First-principles data

crystal  space group  functional  remark  result
pyrochlore indium pyrosilicate  -  PBEsol  -  Poisson's ratio (Voigt–Reuss–Hill average) 0.318; longitudinal sound speed in the polycrystalline material 7.844 km/s; speed of sound (shear waves, polycrystal) 4.053 km/s; elastic Debye temperature θD 635.5 K
Ni3Fe3Cu2  Cmmm  PBEsol  -  Poisson's ratio (Voigt–Reuss–Hill average) 0.317; longitudinal sound speed in the polycrystalline material 5.884 km/s; speed of sound (shear waves, polycrystal) 3.046 km/s; elastic Debye temperature θD 456.8 K
TiRuRhIn  F-43m, No. 216  PBEsol  -  Poisson's ratio (Voigt–Reuss–Hill average) 0.305; longitudinal sound speed in the polycrystalline material 5.773 km/s; speed of sound (shear waves, polycrystal) 3.059 km/s; elastic Debye temperature θD 411.7 K; Fermi-surface average of vF 3.507 10⁵ m/s
Sc3Sn  Pm-3m, No. 221  r²SCAN  -  Poisson's ratio (Voigt–Reuss–Hill average) 0.308; longitudinal sound speed in the polycrystalline material 4.830 km/s; speed of sound (shear waves, polycrystal) 2.546 km/s; elastic Debye temperature θD 298.0 K
MnFe2Ga  Immm, No. 71  PBEsol  -  Poisson's ratio (Voigt–Reuss–Hill average) 0.343; longitudinal sound speed in the polycrystalline material 5.234 km/s; speed of sound (shear waves, polycrystal) 2.560 km/s; elastic Debye temperature θD 378.6 K
Co3RuNi4Si4  Pm, No. 6  r²SCAN  -  Poisson's ratio (Voigt–Reuss–Hill average) 0.316; longitudinal sound speed in the polycrystalline material 6.438 km/s; speed of sound (shear waves, polycrystal) 3.337 km/s; elastic Debye temperature θD 499.2 K
MgYIr4  F-43m, No. 216  PBEsol  -  Poisson's ratio (Voigt–Reuss–Hill average) 0.353
NiPd3Au2Zn2  Fmmm, No. 69  PBEsol  -  Poisson's ratio (Voigt–Reuss–Hill average) 0.366; longitudinal sound speed in the polycrystalline material 4.335 km/s; speed of sound (shear waves, polycrystal) 1.993 km/s; elastic Debye temperature θD 275.1 K
Cr3Pt2Au3  Cmmm, No. 65  r²SCAN  not the ground state  Poisson's ratio (Voigt–Reuss–Hill average) 0.362; longitudinal sound speed in the polycrystalline material 3.869 km/s; speed of sound (shear waves, polycrystal) 1.798 km/s; elastic Debye temperature θD 238.9 K
Si2GeO6  C2, No. 5  PBEsol  doubtful: two programs disagree under PBEsol  Poisson's ratio (Voigt–Reuss–Hill average) 0.143
Co3TlInO8  Cm, No. 8  r²SCAN  -  Poisson's ratio (Voigt–Reuss–Hill average) 0.361; longitudinal sound speed in the polycrystalline material 5.822 km/s; speed of sound (shear waves, polycrystal) 2.713 km/s; elastic Debye temperature θD 413.2 K
TiNi5  F-43m  SevenNet-l3i5 (machine-learned potential)  -  Poisson's ratio (Voigt–Reuss–Hill average) 0.352; longitudinal sound speed in the polycrystalline material 6.390 km/s; speed of sound (shear waves, polycrystal) 3.057 km/s; elastic Debye temperature θD 450.3 K
NbNi5  F-43m, No. 216  PBEsol  -  Poisson's ratio (Voigt–Reuss–Hill average) 0.291
Ir4As4TeSe3  R3, No. 146  PBEsol  -  Poisson's ratio (Voigt–Reuss–Hill average) 0.249; longitudinal sound speed in the polycrystalline material 5.270 km/s; speed of sound (shear waves, polycrystal) 3.045 km/s; elastic Debye temperature θD 383.7 K
Cu3Ta2O8  P-1, No. 2  PBEsol  not the ground state  Poisson's ratio (Voigt–Reuss–Hill average) 0.311; longitudinal sound speed in the polycrystalline material 4.935 km/s; speed of sound (shear waves, polycrystal) 2.585 km/s; elastic Debye temperature θD 381.5 K
La3CSb  Pm-3m  PBEsol  -  Poisson's ratio (Voigt–Reuss–Hill average) 0.252; longitudinal sound speed in the polycrystalline material 4.251 km/s; speed of sound (shear waves, polycrystal) 2.447 km/s; elastic Debye temperature θD 270.5 K